DFT-r2SCAN run on CaHfN2 (space group P43212, No. 96) finished: formation enthalpy = -1.73 eV/atom
DFT-r2SCAN run on Co5SiB2 (space group I4/mcm, No. 140), (102) facet finished: work function Φ = 4.86 eV
DFT-r2SCAN run on cristobalite-type BAsO4, (100) facet finished: ionization potential = 9.04 eV
the study of adsorption in HSE06+D4 (starting from r2SCAN's structures) run on Ta2Cu (space group I4/mcm, No. 140), (211) facet finished: HSE06+D4 adsorption energy of oxygen = -2.88 eV
the study of doping limits (r2SCAN, against HSE06's band edges) run on In2SnTe (space group I-42d, No. 122) finished: n-type doping limit below the CBM = -0.53 eV, EF − EV at the p-type doping limit = 0.11 eV, max(n-type doping limit below CBM, p-type doping limit above VBM) = 0.11 eV
the study of doping limits (r2SCAN+rVV10, against HSE06's band edges) run on BaGa2Se4 (space group Cccm) finished: n-type doping limit below the CBM = -0.06 eV, EF − EV at the p-type doping limit = 0.16 eV
DFT-r2SCAN run on TaGe (space group Immm, No. 71), (031) facet finished: work function Φ = 4.55 eV
DFT-r2SCAN run on half-Heusler ZrCoBi finished: formation enthalpy = -0.42 eV/atom
r2SCAN+rVV10 run on AgAl3P2Te2 (space group P-4m2, No. 115) finished: bulk elastic modulus = 67 GPa
the study of adsorption in HSE06 (starting from r2SCAN's structures) run on Lu2ZrO5 (space group Cmcm, No. 63), (110) facet, slab: large finished: HSE06 adsorption energy of F = 1.267 eV
derived from the study of a defect (r2SCAN, against HSE06's band edges), and from the study of self-trapping (r2SCAN, with the carrier's self-interaction removed) run on Y3InO6 (space group R-3, No. 148) finished: ΔE for replacing h⁺ with H⁺ = -1.31 eV
the study of a defect in DD-RSH-CAM (with r2SCAN+rVV10's lattice and size correction) run on AgGa2AsSe2 (space group I-4m2, No. 119), Ge(As) finished: defect acceptor ionization energy EA − EV from DD-RSH-CAM = 0.32 eV, deepest defect level from the nearest band edge (DD-RSH-CAM) = 0.32 eV